Calculated properties

Task: estimate the DFT-PBEsol result for tetragonal Al3 As3 Ca2 (P4mm).
Answer: DOS within ~0.4 eV of E_F 0.269 states/eV per atom

Q: What does DFT-HSE06 give for Sb substituting for Pb in a sheet of PbBr2 (25% Sb)?
A: The ionization potential is 5.93 eV.

Q: What does PBE+D3(BJ) give for monoclinic Cd1 Ge1 I4 (Pm)?
A: The unit-cell edge length a is 7.293 Å, the unit cell dimension b is 4.233 Å, the c-axis lattice parameter is 20.59 Å, the theoretical density is 5.430 g/cm^3, the average nearest-neighbor distance is 2.999 Å and the conventional unit cell angle β is 90.08 °.

Q: What does DFT-r2SCAN give for hexagonal Ga1 Ge1 Pt6 Si1 (P-6) (remark: doubtful: the cell and its end members may not have kept one structure)?
A: The mixing energy relative to Pt6GeSi2 and Pt6GeGa2 in the P-6 structure is -14.63 meV atom⁻¹.

Q: What does DFT-PBE give for rock-salt ScBi (Fm-3m) (remark: doubtful: it includes the strain energy of another functional's geometry)?
A: The ΔH_f is -0.67 eV per atom.

Task: estimate the DFT-PBEsol result for Hg substituting for Ga in GaAlAsSb (Pmm2) (1 in 8) (remark: doubtful).
Answer: substitution energy E_sub 0.91 eV

Task: estimate the r2SCAN+D3(BJ) result for a two-dimensional (2D) nanosheet of rhombohedral Bi2 S3 (R-3m) (3-layer stack).
Answer: average nearest-neighbor distance 2.773 Å, vertical distance between the top and bottom atoms 25.30 Å and average layer-to-layer distance 9.355 Å

Task: estimate the DFT (LDA) result for TiW2HfSi4 (Pmm2).
Answer: unit-cell edge length a 2.968 Å, unit cell dimension b 7.915 Å and c-axis lattice parameter 5.115 Å